{"compound": "single Ni adatom on Ni(111) under 1.5% biaxial tensile strain", "method": "RPBE", "dTS(ad–Ni), shortest, lowest-barrier hop [Å]": 2.27, "adatom z coordinate at the saddle point of the easiest hop, with the clean surface's topmost atom at z = 0 [Å]": 1.77, "QTAIM (Bader) charge at the saddle point of the lowest-barrier hop [e]": 0.05, "absolute Hirshfeld spin moment of the adatom at the saddle point of the easiest hop [Bohr magnetons]": 0.90}
{"compound": "lone Mo ad-atom directly on NiAl(110), with no layer in between", "method": "r2SCAN+rVV10", "remark": "functionals disagree on its spin", "shortest interatomic distance to Ni at the equilibrium adsorption site (lowest in energy) [Å]": 2.53, "vertical adatom height in the most favourable adsorption site, referenced to the clean surface's outermost atom [Å]": 1.89, "net Bader charge at the lowest-energy adsorption site [e]": 0.10, "unsigned Hirshfeld spin moment of the adatom in its ground-state adsorption site [Bohr magnetons]": 3.79}
{"compound": "single Mo adatom on Mo(110) with 25% of the surface-layer atoms replaced by Ni", "method": "r2SCAN+rVV10", "remark": "the added element's arrangement is assumed", "shortest interatomic distance to Ni at the equilibrium adsorption site (lowest in energy) [Å]": 2.34, "vertical adatom height in the most favourable adsorption site, referenced to the clean surface's outermost atom [Å]": 1.44, "net Bader charge at the lowest-energy adsorption site [e]": -0.02, "unsigned Hirshfeld spin moment of the adatom in its ground-state adsorption site [Bohr magnetons]": 0.00}
{"compound": "single Ru adatom on a 1-ML pseudomorphic Ni overlayer on Co(0001)", "method": "RPBE", "remark": "the added element's arrangement is assumed", "dTS(ad–Ni), shortest, lowest-barrier hop [Å]": 2.33, "adatom z coordinate at the saddle point of the easiest hop, with the clean surface's topmost atom at z = 0 [Å]": 1.84, "QTAIM (Bader) charge at the saddle point of the lowest-barrier hop [e]": 0.02, "absolute Hirshfeld spin moment of the adatom at the saddle point of the easiest hop [Bohr magnetons]": 2.38}
{"compound": "single W adatom on W(110) with 25% of the surface-layer atoms replaced by Ni", "method": "r2SCAN+rVV10", "remark": "the added element's arrangement is assumed", "shortest interatomic distance to Ni at the equilibrium adsorption site (lowest in energy) [Å]": 2.32, "vertical adatom height in the most favourable adsorption site, referenced to the clean surface's outermost atom [Å]": 1.53, "net Bader charge at the lowest-energy adsorption site [e]": -0.08, "unsigned Hirshfeld spin moment of the adatom in its ground-state adsorption site [Bohr magnetons]": 0.00}
{"compound": "single Ru adatom on Ru(0001) with 25% of the surface-layer atoms replaced by Ni", "method": "r2SCAN+rVV10", "remark": "the added element's arrangement is assumed", "dTS(ad–Ni), shortest, lowest-barrier hop [Å]": 2.32, "adatom z coordinate at the saddle point of the easiest hop, with the clean surface's topmost atom at z = 0 [Å]": 1.74, "QTAIM (Bader) charge at the saddle point of the lowest-barrier hop [e]": 0.03, "absolute Hirshfeld spin moment of the adatom at the saddle point of the easiest hop [Bohr magnetons]": 2.13}